First-principles data

At the ωB97M-V/SMD//B3LYP-D4 level, HF2⁻-induced rupture of the Ge–Ge bond in the model SiGe cluster GeH(SiH3)2-GeH3 in water (adduct-free direct pathway, 1 M etchant, 3 added explicit waters) (remark: this method missed its lab check) shows an electronic energy of the pre-reaction complex with respect to the separated reactants of -26.0 kJ/mol, an electronic energy of the first transition state relative to the separated reactants (Ge-F forms and Ge-Ge breaks) of 120.7 kJ/mol, a relative electronic energy of the bond-cleaved intermediate with a new group on the central atom (separated reactants as zero) of 100.1 kJ/mol and an electronic energy of the product complex relative to the isolated reactants of -11.1 kJ/mol. According to ωB97M-V/SMD//B3LYP-D4, the aqueous cleavage of the Al-N bond of Al(OH)2(H2O)-NHAl(OH)2(H2O) (a cluster model of AlN) by NH2OH (by its O) (3 further explicit waters, etchant at 1 mol/L, a path on which the metal first binds the new group) (remark: this method missed its lab check; includes the metal's uptake of water; the metal may hold too few waters; forms with a further bridge, which can be much lower, were left out) has an electronic energy of the pre-reaction complex with respect to the separated reactants of -93.1 kJ/mol, an electronic energy change from the isolated reactants to the first TS (aluminum–oxygen bond formation and hydrogen transfer) of -45.5 kJ/mol, a ΔE_el of the intermediate vs. separated reactants (scissile bond intact, new non-aqua ligand on the metal) of -97.8 kJ/mol, a ΔE(TS2, Al–N cleavage) relative to separated reactants of -37.5 kJ/mol and an electronic energy of the product complex relative to the isolated reactants of -131.3 kJ/mol. According to ωB97M-V/SMD//B3LYP-D4, the aqueous Si(OH)3-OSi(OH)3 + H2O2 reaction (Si–O cleaved, etchant O–O bond preserved, SiO2 cluster model) (1 M etchant, 3 more waters treated explicitly, associative channel) (remark: this method missed its lab check) has an electronic energy of the pre-reaction complex with respect to the separated reactants of -59.8 kJ/mol, an electronic energy change from the isolated reactants to the first TS (silicon–oxygen bond formation and hydrogen transfer) of 6.8 kJ/mol, an electronic energy of formation of the first intermediate (adduct) from the isolated reactants of -12.5 kJ/mol, an electronic energy ΔE of the second TS (transfer of H) measured from the separated reactants of 9.8 kJ/mol, an electronic energy change on forming the second intermediate (an adduct) from the isolated reactants of 5.7 kJ/mol and an electronic energy of the third saddle point (Si-O breaking) relative to the separated-reactant limit of 9.9 kJ/mol. At the ωB97M-V/SMD//B3LYP-D4 level, the Si-H cleavage reaction between the NH2O⁻ anion and the native oxide layer on Si in aqueous media (cluster model: Si(OSiH3)3-H) (1 M etchant, 3 more waters treated explicitly, associative channel) (remark: this method missed its lab check) shows an electronic energy of the pre-reaction complex with respect to the separated reactants of -29.0 kJ/mol, an electronic energy change from the separated reactants to the first transition state (forming the Si-O bond) of -30.8 kJ/mol, an electronic energy of formation of the first intermediate (adduct) from the isolated reactants of -89.7 kJ/mol, an electronic energy of the second transition state relative to the separated reactants (Si-O forms and H transfer) of -50.5 kJ/mol, an electronic energy change on forming the second intermediate (an adduct) from the isolated reactants of -76.8 kJ/mol and an electronic energy of the third transition state relative to the separated reactants (Si-H breaks and H transfer) of -35.4 kJ/mol. According to ωB97M-V/SMD//B3LYP-D4, the aqueous cleavage of the Si-As bond of SiH2(OH)-AsH2 (a cluster model of arsenic-doped silicon) by HF (1 M etchant, 3 more waters treated explicitly, associative channel) (remark: this method missed its lab check) has an electronic energy of the pre-reaction complex with respect to the separated reactants of -27.2 kJ/mol, a TS1 electronic energy relative to infinitely separated reactants (Si-F bond forming, 2 H transfers) of 1.8 kJ/mol, an electronic energy ΔE of the addition intermediate referenced to the free reactants of -6.0 kJ/mol, a ΔE‡_elec (separated reactants → TS2, Si–As bond rupture, 2 × H transfer) of 11.3 kJ/mol and an electronic energy of the product complex relative to the isolated reactants of -106.6 kJ/mol. At the ωB97M-V/SMD//B3LYP-D4 level, the aqueous cleavage of the Sn-O bond of Sn(CH3)(OH)2-OSn(OH)2CH3 (a cluster model of a tin-oxo resist) by OH⁻ (3 additional explicit water molecules, 1 M etchant, hydrolysis) (remark: this method missed its lab check; includes the metal's uptake of water; the metal may hold too few waters; forms with a further bridge, which can be much lower, were left out) shows an electronic energy of the pre-reaction complex with respect to the separated reactants of -147.2 kJ/mol and an electronic energy of the product complex relative to the isolated reactants of -117.8 kJ/mol. According to ωB97M-V/SMD//B3LYP-D4, the aqueous reaction Si(OH)2NH(SiH2NH)3 (ring cluster model of silicon nitride) + H3O⁺ with acid hydrolysis of the Si–N bond at Si(OH)2-NH (1 M etchant, 3 more waters treated explicitly, associative channel) (remark: this method missed its lab check) has an electronic energy of the pre-reaction complex with respect to the separated reactants of -56.5 kJ/mol, an electronic energy change from the separated reactants to the first transition state (forming the Si-O bond) of -43.7 kJ/mol, an electronic energy of formation of the first intermediate (adduct) from the isolated reactants of -49.4 kJ/mol, an electronic energy ΔE of the second TS (transfer of H) measured from the separated reactants of -41.0 kJ/mol, an electronic energy change on forming the second intermediate (an adduct) from the isolated reactants of -48.3 kJ/mol and an electronic energy of the third saddle point (Si-N breaking) relative to the separated-reactant limit of -47.0 kJ/mol. According to ωB97M-V/SMD//B3LYP-D4, the OH⁻-induced splitting of the Si–Si linkage in Si(SiH3)(OH)2-SiH3 (a molecular model of silicon) in water with N(CH3)4⁺ present (3 additional explicit water molecules, 1 M preassociated etchant, associative pathway) (remark: this method missed its lab check) has an electronic energy of the pre-reaction complex with respect to the separated reactants of -87.6 kJ/mol, an electronic energy change from the separated reactants to the first transition state (forming the Si-O bond) of -49.3 kJ/mol, an electronic energy of formation of the first intermediate (adduct) from the isolated reactants of -71.8 kJ/mol, a relative electronic energy of TS2 (Si–Si scission, separated reactants = 0) of -74.9 kJ/mol, a relative electronic energy of the second intermediate (bond cleaved, new group at the center, separated reactants set to zero) of -96.7 kJ/mol and an electronic energy of TS3 (H transfer) relative to the separated reactants of -82.2 kJ/mol.